First-principles data

Calculations on PbFCl-type zirconium oxide sulfide (-3% axial strain along [110] at fixed cross-section) with PET-OMAD-S (machine-learned potential) (remark: without LO-TO splitting) yield a highest-frequency Γ mode without LO–TO splitting of 616 1/cm. With MACE-MPA-0 (machine-learned potential), we obtain for SnGeS<sub>4</sub> [Cmmm] (remark: without LO-TO splitting) a highest-frequency Γ mode without LO–TO splitting of 318 1/cm.